Calculated properties

Formula & System & Functional & Remark & net Ir deposition per ALD cycle at 400 °C [atoms/nm²] \\
\hline
thermal ALD of Ir on Ir(211) using Ir(EtCp)(CHD) and O$_2$ & doses: 10 Pa for 2 s then 100 Pa for 10 s, with 5 s purges, chd: 1,3-cyclohexadiene & a mean-field microkinetic model on r2SCAN+rVV10//rev-vdW-DF2 (worse than guessing on published processes) & this model missed its lab check; every site acts as a step edge in the model; the precursor already loosens a ligand as it lands; the model has no sink for the precursor's carbon, so any that stays limits growth; crowding rests on a rough rule; self-limited growth; not yet steady & 0.16 \\